compound & symmetry & case & functional & result \\
\hline
ScZnAlO4 & #160 & -3.6% biaxial strain in the (0001) plane, other dimensions held & rigid-ion Morse (force field) & E(ε) − E(0) 44.32 meV atom⁻¹; mean biaxial stress (tension positive) -20.35 GPa \\
Hf2V3Ru & #194 & - & PBE & formation enthalpy -0.30 eV per atom \\